DFT results

compound & space group & case & functional & remark & result \\
\hline
monoclinic HfO$_2$ & P2$_1$/c & H$_{\mathrm{i}}$-F$_{\mathrm{O}}$ complex, on O bonded to 3 Hf at 2.08 Å on average, magnetization 1 μB per cell at charge +1 and 0 μB per cell at charge 0, not the lowest-energy form at charge +1 & HISS + one-dimensional multiphonon theory with HSE06 coupling & one charge is never the lowest (negative U); one vibration describes it poorly; other routes probably dominate; depends on where the coupling is taken; such values missed their lab check badly, and real capture can be far faster & direct non-radiative multiphonon capture cross-section for electrons at 300 K, defect initially in charge state +1 2.6e-16 cm² \\
elementary step CH$_2$NH$_2$* → CH$_2$NH* + H* on the Al-terminated (110) surface of γ-TiAl & - & - & harmonic transition-state theory on RPBE//rev-vdW-DF2 & - & log10 k$_{fwd}$ (s⁻¹) at 200 °C 1.8; log10 k$_{fwd}$ (s⁻¹) at 300 °C 3.7; log10 k$_{fwd}$ (s⁻¹) at 400 °C 5.1; log10 of the reverse rate constant in s⁻¹ at 300 °C, per site at unit coverages 3.9 \\
ZrO$_2$ in the polar orthorhombic Pca2_1 structure with La replacing 3.12% and Y replacing 3.12% of the cations, charge-balanced by vacancies on 1.56% of the O sites & - & stress-free, single Zr$_{30}$LaYO$_{63}$ special quasirandom structure, collective polarization reversal through the nonpolar tetragonal intermediate & r2SCAN & not checked against measurements & activation barrier for ferroelectric switching 35.8 meV per formula unit; end-point energy difference of the switching path (final minus initial) at fixed dopant arrangement 25.1 meV per formula unit; spontaneous polarisation along c, taken as half the switched charge 45.6 μC cm⁻² \\
gaseous NI2⁺ & - & triplet, cation of: nitrogen diiodide & ωB97X-D3(BJ) & a ground state's spin is unsure & q$_{Hirshfeld}$(N) -0.10 e; partial charge per I atom (Hirshfeld) 0.55 e; net Hirshfeld spin population at the N site 1.04; per-atom I Hirshfeld spin population 0.48 \\
cubic Y$_2$O$_3$ & Ia$\bar{3}$ & Si$_{\mathrm{O}}$ center & HSE06 & a charge may not be stable; the host's gap may be too narrow & (5+/4+) charge transition level above the VBM 2.21 eV; (5+/4+) charge transition level below the CBM 3.44 eV \\
a-SiBCN containing 8 at.% H (Si$_{28}$B$_{24}$N$_{54}$C$_8$H$_{10}$ cell) & - & reaction Si-N + NH3 → Si-NH2 + H-N of one molecule with one Si-N bond, at one 1.84 Å bond picked for a low transition state and for a low product, with the attacked Si bonded to 4 N, and the leaving N to 3 Si at angles of 108° and 129° to the bond, with the molecule beside it, before it reacts & r2SCAN+rVV10 & the glass is a bond-switching model & net Bader charge of the silicon atom under attack 3.07 e; net Bader charge on the departing N -2.27 e; Bader charge on the N atom of the molecule -1.35 e; atoms-in-molecules (AIM) net charge of the transferred hydrogen 0.46 e \\
bare Ru(0001) & - & C atom (bonded to 2 O and C) of intact adsorbed acetic acid, coverage 0.99 per nm² & PBEsol ΔSCF on r2SCAN+rVV10 geometries & not checked against measurements & work-function-corrected C 1s BE shift (adsorbate-free surface Φ added) relative to C bonded to 2 O and C in gas-phase AcOH -2.49 eV \\
Hf-substitutional Re in freestanding ML 1T-HfSe$_2$ & - & - & HSE06 & such sites, shapes and spins missed their lab check & N_↑ − N_↓ (q = -2) 1 μ_B; d$_{NN}$(Re–Se), q = -2 2.55 Å; Bader charge of Re for the defect in charge state -2 0.64 e \\
amorphous indium gallium oxide with an atomic In:Ga ratio of 3:1 & - & Ga atom (bonded to 4 O; 3.34 Å from the defect) at interstitial H (charge -1; as H on metal; nearest metals In at 1.8 Å, In at 2.0 Å, Ga at 3.3 Å, Ga at 3.4 Å and Ga at 3.5 Å) & r2SCAN & such values missed their lab check; a learned potential made the glass; usually not the lowest form at this charge; includes a lasting rearrangement of the glass & ⁷¹Ga quadrupolar coupling constant C_Q 13.7 MHz; quadrupole asymmetry parameter η 0.46 \\
the second intermediate in the aqueous cleavage of the Si-O bond of Si(OH)2F-OSi(OH)3 (a cluster model of SiO2) by HF with H3PO4 & - & 3 further explicit waters, etchant at 1 mol/L, its parts already together, associative path; at this point: adduct & ωB97M-V/SMD//B3LYP-D4 & - & Si-O Wiberg bond order (bond to the leaving group) 0.42; net atomic charge of the silicon centre from intrinsic atomic orbitals 1.99 e; IAO atomic charge on the departing O atom -0.89 e \\
free-standing Hf$_{0.5}$Zr$_{0.5}$O$_2$ slab (parent phase: tetragonal P42/nmc, orientation: (001), cation layers: 6) & - & Miller indices referred to a 3.6 × 3.6 × 5.2 Å cell, alternating Hf and Zr planes, 1 H$_2$O adsorbed per 26 Å² cell on each surface & r2SCAN on r2SCAN+rVV10 geometries & not checked against measurements & parent bulk phase energy with the monoclinic (P21/c) bulk set to zero 113.7 meV per cation \\
Re(0001) with a terrace F coverage of 1.0 nm⁻² & - & etch step *Re + *F → ReF(g) (the Re is an adatom, and takes F from the terrace), periodic surface cell, 1.05 nm² in area & RPBE//r2SCAN+rVV10 & not checked against measurements; a higher saddle may lie on the way; the open-shell product is less sure & overall energy barrier, desorption included (largest energy rise from any state to any later state) 6.44 eV \\
one Sb atom on an unsupported 1H-MoS$_2$ monolayer in which a single Mo is replaced with Re & - & - & rev-vdW-DF2 on r2SCAN+rVV10 geometries & the same calculation in r2SCAN+rVV10 missed its lab check; may not be converged & ΔE$_{TS}$ for atom permeation, referenced to the gas-phase atom 4.74 eV; saddle-point energy for permeation through the sheet, relative to an adatom on the pristine sheet 5.23 eV \\
W & Im$\bar{3}$m & free-standing [111] NW (diameter 1.19 nm), periodic cell containing 19 atoms & r2SCAN & - & mean relative bond-length change Δd/d$_0$ on relaxing the ideal bulk-truncated structure -1.8 %; maximum wire width measured from nucleus to nucleus 10.0 Å \\
4H-SiC & - & Cu$_{\mathrm{C}}$ center, 4H, C(k) site, neutral charge state, 3 unpaired electrons, defect concentration 1×10²⁰ cm⁻³, directionally averaged & PBEsol (partly with r2SCAN force constants) + T-matrix and Boltzmann transport & the same calculation in r2SCAN missed its lab check; leaves out scattering by the defect's spin or reorientation; from a small supercell, whose images affect the defect strongly & phonon thermal conductivity at 200 K 247 W/m-K; phonon thermal conductivity at 400 K 118 W/m-K; phonon thermal conductivity at 600 K 82.9 W/m-K \\
amorphous SiO$_2$ surface with an OH density of 4.1 nm⁻² & - & reaction AlMe2(OiPr) → AlC4H10O* + CH3* (AlMe2(OiPr) = isopropoxodimethylaluminium), 1.45 nm² of surface per supercell & r2SCAN+rVV10 & this method missed its lab check on barriers; one patch of a glass that a learned potential made; the adsorbed and transition states count from slightly different forms of the surface; the slab has a lower form & barrier height measured from the adsorbed state 3.58 eV \\
the gas-phase dissociative electron attachment e⁻ + InCl2(dmp) → InCl(dmp) + Cl⁻ & - & dmp: 3-dimethylaminopropyl & PBE0-D3(BJ)//ωB97X-D3(BJ) & not checked against measurements & reaction threshold energy from thermochemistry at 0 K 0.64 eV \\
a-InGaZnO (In:Ga:Zn = 4:1:1) & - & O atom (bonded to 4 In; 2.42 Å from the defect) at an O vacancy holding one H (charge +1; as H on metal; the missing O was bonded to 4 In; nearest metals In at 2.0 Å, In at 2.3 Å, In at 2.6 Å, In at 2.6 Å and In at 3.5 Å) & LAK on r2SCAN geometries & such values missed their lab check; a learned potential made the glass & C_Q(¹⁷O) -1.35 MHz \\
gas-phase dissociation 1-C4H8⁺ → C2H5⁺ + C2H3 & - & parent molecule: 1-butene & ωB97M-V//ωB97X-D3(BJ) & not checked against measurements & D(0 K) 2.94 eV \\
gas-phase dissociative electron attachment e⁻ + MoCpMe → MoCp⁻ + CH3 & - & - & CCSD(T)//ωB97X-D3(BJ) & not checked against measurements; some of this molecule's thresholds have a large triples correction & reaction threshold energy from thermochemistry at 0 K 2.03 eV \\
monoclinic Ga$_2$O$_3$ & - & Sr$_{\mathrm{Ga}}$ center, charge state -1, at the Ga site coordinated by 6 O at 1.94–2.07 Å & r2SCAN & such values missed their lab check, which had only other elements & initial-state Ga 2p core-level binding-energy shift relative to the perfect crystal, averaged over 2 atoms 3.1 Å from the defect center -0.48 eV; initial-state Ga 2p core-level binding-energy shift relative to the perfect crystal, averaged over 2 atoms 3.2 Å from the defect center -0.33 eV; initial-state Ga 2p core-level binding energy shift relative to the pristine crystal, averaged over 2 atoms at 3.3 Å from the defect center (lower value of 2 inequivalent site types at that distance) -0.42 eV; Ga 2p BE(defective) − BE(pristine), initial state only, single atom, higher-valued of 2 kinds of site at 3.3 Å from the defect centre -0.32 eV; initial-state Ga 2p core-level binding energy shift relative to the pristine crystal for an atom 3.4 Å from the defect center -0.49 eV \\
S adatom on a freestanding 2H-WS$_2$ monolayer & - & - & dielectric-dependent range-separated hybrid r2SCAN & - & q at E$_F$ = E$_{VBM}$ + E$_g$/2 0.00 e; sole thermodynamically stable charge 0.00 e \\
Pca2₁ HfO$_2$ with 6.25% Nd on cation sites, compensated by vacancies on 1.56% of O sites & - & (001) film, biaxial strain ε = -2%, one quasi-random cation arrangement in a Hf$_{30}$Nd$_2$O$_{63}$ cell & r2SCAN+rVV10 & - & effective coordination number of Nd 6.4; average first-shell bond length of Nd 2.331 Å; effective coordination number of Hf 6.7; average first-shell bond length of Hf 2.114 Å; effective coordination number of O 3.4; average first-shell bond length of O 2.118 Å \\
hydroxylated MgO(111), with 13.1 bridging OH per nm² & - & band of the symmetric Mo-O stretch of O bonded to Mo (one mode per cell) at the reacting site after the step O-H* + MoO2Cl2 → O-MoO2Cl* + HCl, computational cell 0.9 nm² in area & r2SCAN+rVV10 & such values missed their lab check in r2SCAN+rVV10; the product may have lower forms & band position (harmonic approximation) 979 cm-1; harmonic freq. (deuterated, H → D) 978 cm-1 \\
Al$_2$CuMg & Cmcm & - & RPBE & not checked against measurements & specific Sharvin conductance, (111) plane 0.643 ×10¹⁵ S/m²; ⟨G/A⟩ in the ballistic limit, averaged over all plane normals 0.607 ×10¹⁵ S/m² \\
InGaZnO$_4$ in the amorphous phase & - & Zn atom (bonded to 4 O; 3.85 Å from the defect) at an O vacancy holding one H (charge -1; as H on metal; the missing O was bonded to 3 In and 1 Zn; nearest metals In at 2.1 Å, Zn at 2.3 Å, In at 2.5 Å, In at 2.8 Å and Ga at 3.0 Å) & r2SCAN & not checked against measurements; a learned potential made the glass; it may ionize in a larger cell; metals trap two of the electrons, and in HSE06 such forms are almost never as stable as charge +1; includes a lasting rearrangement of the glass; without the cell's charged background, about 0.2 eV higher per unit of positive charge; with the core hole its sign may differ & initial-state Zn 1s binding energy relative to the average for zinc in the defect-free film -0.10 eV; ΔE$_B$(Zn 1s, initial state) with respect to the same site in the defect-free cell -0.06 eV \\
α-quartz GeO2 & P3121 & vacancy of Ge, charge -1, spin 1/2, about C1 symmetry, nucleus: Ge with 4 O at 1.74 to 1.77 Å, 1.77 Å from the atom with the most spin & r2SCAN on HSE06 geometries & this charge is never the stable one; the isotropic part lacks core polarization & isotropic component of the germanium-73 hyperfine tensor 26.7 MHz; anisotropic ⁷³Ge hyperfine coupling constant b (A∥ = a + 2b) -0.53 MHz \\
Ir(111), with a quarter layer of O in fcc hollows (2×2) & - & surface Ir atom (bonded to 9 Ir, and to Si of the adsorbate; 1.2 Å below the adsorbate-free surface's top heavy atom) beside reacted SiHCl3 (split into Cl2Si (on Ir and O), H (on O) and Cl (on Ir)), coverage 0.98 per nm² & RPBE ΔSCF on r2SCAN+rVV10 geometries & its lab check passed, but had no case like this; other products may be lower & Ir 4f7/2 core-level binding energy (CLBE, Fermi-level reference, aligned to one measured peak) 60.60 eV; XPS chemical shift of Ir 4f7/2 from the substrate component -0.21 eV \\
*CH$_2$CN + *O → *CHCN + *OH on Cu(111) & - & - & harmonic transition-state theory on r2SCAN+rVV10//rev-vdW-DF2 & the same calculation in rev-vdW-DF2 missed its lab check on barriers & log10 of the forward rate constant in s⁻¹ at 200 °C, per site at unit coverages 6.0; log10 of the forward rate constant in s⁻¹ at 300 °C, per site at unit coverages 7.2; log10 of the forward rate constant in s⁻¹ at 400 °C, per site at unit coverages 8.0; log10 of the reverse rate constant in s⁻¹ at 300 °C, per site at unit coverages 5.5 \\
Rh6 cluster on freestanding monolayer MoS$_2$ with one in 16 top S atoms missing & - & lowest-energy isomer identified, without surface reaction & HSE06+D3(BJ)//r2SCAN+rVV10 & the same calculation in r2SCAN+rVV10 missed its lab check; rests on an intact structure that is metastable against reacting with the surface; the program warned about an electronic state & per-atom atomization energy of the supported cluster, to free atoms and the bare surface 3.70 eV \\
Cu native-oxide surrogate, Cu$_2$O(100) with 5.6 bridging OH per square nanometer & - & reaction WF6 → WF5* + F* (with one of the surface's OH pulled off it and onto the W in the product's settled form, so that the unit has no bond to the surface), 1.43 nm² supercell, gas pressure 10 Pa & transition-state theory on HSE06-D3(BJ)//r2SCAN+rVV10 & r2SCAN+rVV10 missed its lab check on sticking probabilities; a lower path may exist; with estimated vibrations & lg(k/s⁻¹) for the reaction starting from the adsorbed state, 250 °C 2.6 \\
P-doped 2H-MoS$_2$ (P63/mmc) with 1% of S sites substituted (3.7×10²⁰ cm⁻³) & - & layered bulk, neutral dopants in a periodic supercell, undoped r2SCAN+rVV10 lattice parameters, without SOC & r2SCAN on r2SCAN+rVV10 geometries & not checked against measurements & E$_F$ depth below E$_V$ (undoped host in the RBA, same hole density p) 0.241 eV; rigid-band density of states at the Fermi level of the undoped host at the same hole concentration 2.3e+21 per eV per cm³ \\